Formula; Case; Method; Remark; Result
the reaction MoH2Cp2* → MoH2(Cp)* + (Cp)* on Si-terminated tetragonal MoSi2(112) precovered with 6.1 Cl per nm²; 1.65 nm² cell; harmonic transition-state theory on RPBE//rev-vdW-DF2; "the surface itself rearranges; includes a transfer of charge that depends on the cell, and is probably overstated; the layer rearranges into a higher form than its reference, and a lower one may exist; the search may have missed a lower arrangement of the layer; may include a further rebuilding of the surface; DFT didn't follow the whole path; may be too fast, as any rise to the separated fragments isn't counted"; "200 °C forward rate constant, log10(k/s⁻¹) -35.6; 300 °C forward rate constant, log10(k/s⁻¹) -27.2; 400 °C forward rate constant, log10(k/s⁻¹) -21.2"
the reaction Ni(tmeda)Cl2* + SiCl3* → Ni(tmeda)Cl* + SiCl4* on Ni/Si-terminated NiSi(010) (axes b < a < c); tmeda: tetramethylethylenediamine; harmonic transition-state theory on RPBE//rev-vdW-DF2; may include a sideways shift of the top layer, which this method favours; "log10 of the forward rate constant in s⁻¹ at 200 °C, per site at unit coverages -5.9; log10 of the forward rate constant in s⁻¹ at 300 °C, per site at unit coverages -2.6; log10 of the forward rate constant in s⁻¹ at 400 °C, per site at unit coverages -0.4; base-10 logarithm of the per-site reverse rate constant in s⁻¹ at 300 °C and unit coverages -2.0"
reaction Ru(dmpd)2* → Ru(CH3C(CH)CHC(CH2)CH3)(dmpd)* + H* on Ru(0001) precovered with 1.3 dmpd per nm²; 1.59 nm² cell, dmpd: 2,4-dimethylpentadienyl; harmonic transition-state theory on RPBE//rev-vdW-DF2; "may be too fast, as any rise to the separated fragments isn't counted; the reactant is unbound in this method, so this means little"; "200 °C forward rate constant, log10(k/s⁻¹) 9.3; 300 °C forward rate constant, log10(k/s⁻¹) 10.1; 400 °C forward rate constant, log10(k/s⁻¹) 10.6"
surface reaction CHCHCHCH_ads → CHCHCCH_ads + H_ads on HfN(100), Hf/N termination; -; harmonic transition-state theory on r²SCAN+rVV10//rev-vdW-DF2; the same calculation in rev-vdW-DF2 missed its lab check on barriers; "200 °C forward rate constant, log10(k/s⁻¹) 1.1; 300 °C forward rate constant, log10(k/s⁻¹) 3.3; 400 °C forward rate constant, log10(k/s⁻¹) 4.8; base-10 logarithm of the per-site reverse rate constant in s⁻¹ at 300 °C and unit coverages 4.8"
surface reaction Ir(cyclo[C(CH2)CHCHCHCH])(chd)(ads) → Ir(chd)(ads) + cyclo[C(CH2)CHCHCHCH](ads) on Ir(111); chd: 1,3-cyclohexadiene; harmonic transition-state theory on r²SCAN+rVV10//rev-vdW-DF2; "the same calculation in rev-vdW-DF2 missed its lab check on barriers; an adsorbate's ring lies on the surface, and has nearly left its metal"; "200 °C forward rate constant, log10(k/s⁻¹) 9.9; 300 °C forward rate constant, log10(k/s⁻¹) 10.5; 400 °C forward rate constant, log10(k/s⁻¹) 11.0"
the reaction Al(C2H5)(dmap)* → Al(dmap)* + C2H5* on Al-terminated NiAl(100); dmap: 1-dimethylamino-2-propoxide; harmonic transition-state theory on optB88-vdW//rev-vdW-DF2; "the same calculation in rev-vdW-DF2 missed its lab check on barriers; the barrier may be far too high, as the path may not begin at the reactant's lowest pose; no saddle, as the path falls straight to the products"; "200 °C forward rate constant, log10(k/s⁻¹) 9.3; 300 °C forward rate constant, log10(k/s⁻¹) 9.8; 400 °C forward rate constant, log10(k/s⁻¹) 10.1; base-10 logarithm of the per-site reverse rate constant in s⁻¹ at 300 °C and unit coverages 6.8"
adsorbed cyclo[CH(SiH)CHCHCHCH] → adsorbed cyclopentadienyl + adsorbed SiH on TiSi2(131) in the C54 structure, Si/Ti-terminated, axes a < b < c; -; harmonic transition-state theory on rev-vdW-DF2; this method missed its lab check on barriers; "200 °C forward rate constant, log10(k/s⁻¹) 10.9; 300 °C forward rate constant, log10(k/s⁻¹) 11.1; 400 °C forward rate constant, log10(k/s⁻¹) 11.2; base-10 logarithm of the per-site reverse rate constant in s⁻¹ at 300 °C and unit coverages 2.0"
reaction Si2H6* → 2 SiH3* on Si-terminated CoSi2(111) precovered with 0.7 iPr-dad per nm²; 1.49 nm² cell, iPr-dad: 1,4-diisopropyl-1,4-diazabutadiene; harmonic transition-state theory on r²SCAN+rVV10//rev-vdW-DF2; the same calculation in rev-vdW-DF2 missed its lab check on clean surfaces' barriers; "200 °C forward rate constant, log10(k/s⁻¹) 3.6; 300 °C forward rate constant, log10(k/s⁻¹) 5.0; 400 °C forward rate constant, log10(k/s⁻¹) 6.0; base-10 logarithm of the per-site reverse rate constant in s⁻¹ at 300 °C and unit coverages -10.7; log10 of the unblocked reaction probability per gas-surface encounter at 300 °C (no blocking by the layer) -6.6"